According to PET-OMAD-S (machine-learned potential), an orthorhombic WMoGeSi3(010) slab (space group #38) (d_slab = 6.8 Å) has a surface energy γ of 2.1 J/m2.
At the AM05 level, a fluorite-type titanium(II) hydride(110) slab (d_slab = 4.6 Å) (remark: doubtful: it includes the strain energy of another functional's geometry) shows a surface energy γ of 1.8 J/m2.